DFT results

formula; case; method; remark; ¹⁷O quadrupolar coupling constant C_Q [MHz]; η (EFG)
amorphous InGaZnO4 (cooled at 270 K/ps); "O atom (neighbours Ga at 1.87 Å (which has 4 O), In at 2.07 Å (5 O), In at 2.14 Å (5 O); 2.31 Å from the defect) at an O vacancy holding one H (charge +1; as H on metal; the missing O was bonded to 2 In and 1 Ga; nearest metals Ga at 1.9 Å, In at 2.1 Å, In at 2.5 Å, Ga at 3.5 Å and In at 3.5 Å)"; LAK on r²SCAN geometries; "such values missed their lab check; a learned potential made the glass"; 4.78; 0.22